First-principles data

With LDA + Landauer transport, we obtain for the bcc Mo(110) / about 14 Å of melt-quenched MoO2 / bcc Mo(110) junction (the lowest in energy of 3 small samples, listed from the bottom up, close-packed rows parallel) (remark: the same calculation in r2SCAN missed its lab check on sharp joins of pure metals; a learned potential made the glass; its magnetic state is unsure) an area-normalized resistance of 12.2 fΩ m², a mean electron reflection probability of 93.6 % and a ballistic Landauer conductance per unit area of 0.07692 ×10¹⁵ S/m².
Calculations on WOCl4 adsorbed on a-Si3N4 surface bearing 4.3 NH2 groups and 4.3 NH groups per nm² (1.16 nm² supercell) with r²SCAN+rVV10 (remark: not checked against measurements; includes a surface proton's move; one patch of a glass that a learned potential made; the slab has a lower form) yield a molecular ΔE_ads (negative for binding) of -1.95 eV.
With HISS, we obtain for regular indium-oxygen bond near the interface of amorphous Al2O3 on amorphous In3GaZn2O8 (1.7 Å into the amorphous In3GaZn2O8 from interface 1, total charge 0, reaction: among the atoms of In-O + HF, a step that breaks In-O, Zn-O, O-Al and O-H and forms Ga-F, In-O, In-O and O-H) (remark: one path at one site in one model; a more direct path may be much lower; not checked against measurements) a forward activation energy of 0.58 eV and a reverse energy barrier of 1.60 eV.
With hybrid DFT (HSE06), we obtain for zinc on the gallium site neighboring hydrogen in an interstitial position in IGZO (InGaZnO4) (space group #10) (Ga and Zn ordered in rows, charge +1, spin 1/2, about C1 symmetry, nucleus: H with 1 O at 0.97 Å, part of the defect, 3.55 Å from the atom with the most spin) a ¹H Fermi contact coupling of -0.02 MHz, a ¹H anisotropic hyperfine constant b (A∥ = a + 2b) of 1.32 MHz and a local spin population from Voronoi analysis of 0.000 electrons.
Calculations on TS2 for Si–N bond cleavage in Si(NHSiH3)2(NH2)–NH2 (silicon nitride cluster model) by OH⁻ in water (3 further explicit waters, etchant at 1 mol/L, associative path; at this point: H transfer) with ωB97M-V/SMD//B3LYP-D4 yield a WBI of the Si–N bond to the leaving group of 0.53, an intrinsic atomic orbital partial charge on the central silicon atom of 1.69 e and a partial charge on the leaving nitrogen from intrinsic atomic orbital analysis of -0.89 e.
Calculations on Ti–ring bond cleavage in Ti(cyclo[CCHCHCHCH])Cl3* yielding TiCl3* and cyclo[CCHCHCHCH]* on an N/Ti-terminated TiN(100) slab with harmonic transition-state theory on r²SCAN+rVV10//rev-vdW-DF2 (remark: the same calculation in rev-vdW-DF2 missed its lab check on barriers; close to its periodic image, so may depend on the cell's size) yield a log₁₀ of the forward rate constant kf (s⁻¹) at 200 °C of -11.2, a log₁₀ of the forward rate constant kf (s⁻¹) at 300 °C of -7.0, a log₁₀ of the forward rate constant kf (s⁻¹) at 400 °C of -4.0 and a log10 of the site-normalized backward rate constant in s⁻¹ at unit coverages, 300 °C of 5.8.
Calculations on NiAs-type CuSn (space group P63/mmc) (r2SCAN structure) with hybrid DFT (HSE06) yield a (ρ₀λ)_a, constant mean free path of 8.64 ×10⁻¹⁶ Ω m², a ρ₀λ product along c (constant mean free path approximation) of 10.1 ×10⁻¹⁶ Ω m² and a constant-mean-free-path ρλ (harmonic mean over the three principal axes) of 9.09 ×10⁻¹⁶ Ω m².
Calculations on the surface reaction CH2CHO* + O* ⟶ CHCHO* + OH* on the W(110) slab with RPBE//rev-vdW-DF2 yield a barrier height from the separately adsorbed reactants of 1.42 eV.
With DFT (r2SCAN), we obtain for Mn substituting for Ni at the (101) twin boundary in MnP-type NiSi (one solute atom per 1.01 nm²) (remark: not checked against measurements; the fracture surfaces are metastable) a ΔW_sep per solute atom (Rice-Wang), solute at the most stable site of either fracture surface, negative for embrittlement of -0.72 eV, a change in work of separation per unit area (solute at its most stable site on either fracture surface) of -0.11 J/m^2 and a free-surface segregation energy ΔE_seg^FS in NiSi, relative to the solute on a substitutional bulk site, for the most stable site on either fracture surface (negative = segregation favored) of -0.76 eV.
Calculations on the reaction Ge (adatom) + Si (top layer) → Ge (top layer) + Si (adatom) (an adatom's exchange into the top layer) on clean Si0.75Ge0.25(001)-2×1, strained to the lattice of Si (−1.0%) (2.36 nm² cell) with transition-state theory on HSE06-D3(BJ)//r²SCAN+rVV10 (remark: not checked against measurements; a spin crossing wasn't calculated; one random arrangement of the alloy) yield a log10[k(400 °C)/s⁻¹] of 2.9, a log10[k(600 °C)/s⁻¹] of 5.2, a log10[k(800 °C)/s⁻¹] of 6.7 and a log10[k(1000 °C)/s⁻¹] of 7.7.
Calculations on the reaction O-H* + O-BCl2* → (O)2BCl* + HCl (later ligand exchange; following O-H* + BCl3 → O-BCl2* + HCl; the grafted B is bonded to one O and one OH of the surface) on non-crystalline SiO2 with 4.1 surface OH per nm² (1.45 nm² surface cell) with r²SCAN+rVV10 (remark: one patch of a glass that a learned potential made) yield a Bader charge of the reacting H atom at the transition state of 0.64 e, a Bader charge of the reacting O atom at the transition state of -1.54 e, a Bader charge of the reacting B atom at the transition state of 2.30 e and a Bader charge of the reacting Cl atom at the transition state of -0.68 e.
With optB88-vdW//rev-vdW-DF2, we obtain for the reaction MoCp(CO)2(NO)* → MoCp(CO)(NO)* + CO* on Mo(110) precovered with 11.4 O per nm² (surface cell area 1.75 nm²) (remark: the same calculation in rev-vdW-DF2 missed its lab check on clean surfaces' barriers; the layer has a lower arrangement that the search missed; the barrier may be too high, as the path starts above the reactants' lowest state; the layer rearranges into a higher form than its reference, and a lower one may exist) an energy of the activated complex relative to the reactant in the gas phase of -1.79 eV.
With PBEsol on HSE06 geometries, we obtain for a silicon vacancy in zincblende SiGe (an ordered alloy, charge -1, spin 3/2, about Td symmetry, nucleus: Ge with 3 Si at 2.42 Å, with the most spin, mean of 4 alike) (remark: the isotropic part lacks core polarization) an isotropic ⁷³Ge hyperfine constant of -58.7 MHz and an anisotropic ⁷³Ge hyperfine coupling constant b (A∥ = a + 2b) of -3.63 MHz.
With rev-vdW-DF2, we obtain for Al(CH3) on Al/Sc-terminated Al3Sc(111) with 13.8 preadsorbed Al atoms/nm² (surface cell area 1.16 nm²) (remark: this method missed its lab check on clean surfaces) an energy of formation from Al(s), CH4(g) and H2(g) of 0.32 eV and an adsorption energy relative to that on the clean surface (positive = destabilized) of 0.25 eV.
Calculations on one extra Cu atom in a BPSG network with three B and two P to every 14 Si (net charge -1, Fermi energy at midgap, cell average over ground-state sites) with DD-PBE0 on r²SCAN geometries (remark: not checked against measurements; the glass is a bond-switching model) yield a solution energy relative to a free Cu atom of 0.66 eV.
With r²SCAN-D4//ωB97X-D3(BJ), we obtain for gaseous TeH(NHMe) (name: hydrido(methylamido)tellurium) (remark: not checked against measurements) an ionization energy without geometry relaxation of 8.38 eV, an IP_ad of 7.59 eV, an adiabatic electron affinity for forming the anion as weakly bound fragments of 0.69 eV and a VDE of the anion (dissociated into weakly bound fragments) of 2.36 eV.
With ωB97M(2)//PBE0-D3(BJ), we obtain for the gas-phase reaction SbI3 + H2O → SbI2(OH) + HI (remark: not checked against measurements) a reaction enthalpy at 298 K of 64.2 kJ mol⁻¹.
With DFT (r2SCAN), we obtain for V_OH defect (one H inside an O vacancy) in a-In-Ga-Zn-O with In:Ga:Zn = 5:1:6 (q = 0, d(H–Zn) = 1.58 Å, d(H–In) = 2.00 Å, d_min(H···O) = 2.45 Å) (remark: a learned potential made the glass) a net Bader charge of H of -0.43 e.
Calculations on the 4-formula-unit perovskite SrTiO3 cell containing 1 N and 1 F in place of O atoms (most stable configuration found, fully relaxed, P1 symmetry, pseudocubic a ≤ b ≤ c) with DFT-PBEsol (remark: not checked against measurements; functionals give different space groups; the cell is polar, so this may be a frozen ferroelectric's response; omits the quantum motion that keeps real SrTiO3 non-polar; includes local shifts around the defects) yield an ionic polarisation (point-charge model, formal valences) of 9.3 μC cm⁻².
Calculations on Cu on Ge's site at the 90° Shockley partial in Ge (space group Fd-3m) (Burgers vector 1/6⟨112⟩, line along ⟨110⟩, glide plane (111), core structure: glide set, with the double-period reconstruction, one defect per 16.1 Å of line) with DFT (r2SCAN) yield a dNN(Cu), bulk, q = -2 of 2.3 Å, a Lowdin charge of Cu, bulk defect in charge state -2 of 0.80 e and a Hirshfeld magnetic moment of Cu in the bulk in charge state -2 of 0.14 μB.
Calculations on the removal of one surface atom as InF3(g) on hydroxylated bixbyite In2O3(111) slab with 3.4 OH_br per nm² plus 2.3 adsorbed HF per nm² (1.78 nm² surface cell) with RPBE//r²SCAN+rVV10 (remark: not checked against measurements; a rebuilt layer, which a real surface needn't reach; an upper bound) yield a minimum removal energy over the sites sampled, any ligands coming from the surface of 4.28 eV.
With r²SCAN+rVV10 with HSE06 band edges + a hydrogenic model with r²SCAN's band mass, we obtain for a substitutional niobium impurity at the molybdenum site in molybdenite (molybdenum disulphide) (space group #194) (remark: less sure for a partly filled d or f shell; this method missed its lab check) an acceptor ionization energy (-/0) of 0.09 eV and a (-/0) thermodynamic transition level below the conduction band edge of 1.39 eV.
Calculations on the reaction Hf(NMe2)4 → Hf(NMe2)3* + NMe2* (Hf(NMe2)4 = tetrakis(dimethylamido)hafnium) at a full inhibitor layer of methanesulfonic acid (bound by MeSO3H → CH3SO3* + ½ H2; 5.7 per nm²), less one molecule per cell, on pristine Ru(0001) (1.57 nm² supercell) with r²SCAN+rVV10 (remark: not checked against measurements; from a constrained structure, not a true saddle) yield an ETS − E(separated reactants) of 3.48 eV, an activation barrier from the adsorbed state of 4.86 eV and a shift of the transition-state energy by the inhibitor, inhibited less uninhibited surface, each at its best site of 6.68 eV.
Calculations on NH2 on an initially clean TiO2(101) surface, anatase polymorph (molecular adsorbate, areal density 0.86 nm⁻²) with r²SCAN+rVV10 yield a net charge of the adsorbed species by Bader partitioning of 0.05 e, a ΔE_vac on adsorption of -0.73 eV and an absolute net spin population of the adsorbate from Hirshfeld analysis of 0.92 μB.
With r²SCAN ΔSCF on r²SCAN+rVV10 geometries, we obtain for a Hf atom (in C6H18HfN3; bonded to 3 N, and to 2 O of the surface) of the adsorbed product of the step O-H* + Hf(NMe2)4 → O-Hf(NMe2)3* + HNMe2 on AlN(10-10), with one OH on each top Al and one H on each top N (coverage 1.08 per nm²) (remark: not checked against measurements; the surface is metastable, as it has a lower form; the product may have lower forms; less sure for a transition metal in a compound) a shift of the Hf 4f7/2 core-electron binding energy (CEBE) from that of Hf bonded to 4 N in an isolated Hf(NMe2)4 molecule of -0.48 eV, an initial-state part of the Hf 4f7/2 shift (relative to Hf bonded to 4 N in gaseous Hf(NMe2)4) of 0.21 eV and a final-state (screening) part of the Hf 4f7/2 shift (relative to Hf bonded to 4 N in gaseous Hf(NMe2)4) of -0.69 eV.
Calculations on an O atom (bonded to 1 Ga and 3 Zn at 1.89 to 2.05 Å) in amorphous In-Ga-Zn-O (In:Ga:Zn = 1:3:6) (quenched sample no. 2, free of defects) with LAK on r²SCAN geometries (remark: such values missed their lab check; a learned potential made the glass) yield a C_Q(¹⁷O) of -1.78 MHz.
With HSE06 on r²SCAN geometries, we obtain for a Ga atom (bonded to 4 O; 3.86 Å from the defect) at interstitial H (charge -1; as H on metal; nearest metals Zn at 1.7 Å, In at 1.9 Å, In at 3.0 Å, In at 3.3 Å and Ga at 3.4 Å) in amorphous In-Ga-Zn-O (In:Ga:Zn = 3:1:1) (remark: such values missed their lab check; a learned potential made the glass; usually not the lowest form at this charge) a quadrupole interaction constant C_Q of the ⁷¹Ga nucleus of 20.9 MHz.
Calculations on the reaction HfCp(OMe)3 → C8H13HfO3* + H* (by C-H scission; HfCp(OMe)3 = (cyclopentadienyl)trimethoxohafnium) on pristine Cu(111) (surface cell area 0.88 nm², p = 10 Pa) with transition-state theory on r²SCAN+rVV10 (remark: this method missed its lab check on sticking probabilities; crowded by its periodic images; with estimated vibrations) yield an Arrhenius activation energy at 250 °C, relative to the adsorbed state of 1.11 eV, a log₁₀ of the Arrhenius prefactor for the surface reaction starting from the adsorbed state, in s⁻¹, at 250 °C of 12.3, a log10[k(250 °C)/s⁻¹] for the adsorbed precursor state reacting of 1.6, a common logarithm of the rate coefficient for the reverse process (per second) at 250 °C of 2.5 and a log10 γ (γ = reaction probability per collision) at 250 °C of -6.4.
Calculations on argon in an interstitial position in monoclinic hafnia with hybrid DFT (HSE06) (remark: the carriers may be the host's own; a lower state may be missing; the host's gap may be too narrow; this method missed its lab check) yield a (0/2+) thermodynamic transition level above the valence band edge of 1.63 eV, a (0/2+) thermodynamic transition level below the conduction band edge of 4.06 eV, an acceptor ionization energy (-/0) of 5.45 eV and a (-/0) thermodynamic transition level below the conduction band edge of 0.23 eV.
With ωB97M-V//r²SCAN+rVV10 with a CCSD(T) cluster correction, we obtain for the reaction GeH2* → Ge* + H2(g) (elimination from an adsorbed fragment; the group's H leaves with one of its own H atoms) bridging neighbouring atoms of two dimers in one row (Si and Si) on otherwise H-terminated Si(001)-(2×1) (2.36 nm² surface cell) (remark: not checked against measurements) a reaction energy to the separated products of 0.71 eV, a reaction energy with products still adsorbed of 0.68 eV and a desorption energy of the gaseous product of 0.03 eV.
With rev-vdW-DF2, we obtain for the Al(N(CH3)2)Cl adsorbate on the Al3Ta(110) slab with a terminating Al layer a net charge of the adsorbed species by Bader analysis of -0.38 e, an adsorption-induced work function change at a coverage of one adsorbate per 1.4 nm² of -0.11 eV and an upper end of the adsorbate's harmonic vibrational spectrum of 2975 1/cm.
Calculations on NH on the Sc/Si-terminated ScSi(010) surface (c < a < b setting) with rev-vdW-DF2 (remark: the program warned about an electronic state) yield a net charge of the adsorbed species by Bader analysis of -1.40 e, an adsorption-induced work function change at a coverage of one adsorbate per 1.16 nm² of 0.05 eV and an upper end of the adsorbate's harmonic vibrational spectrum of 3316 1/cm.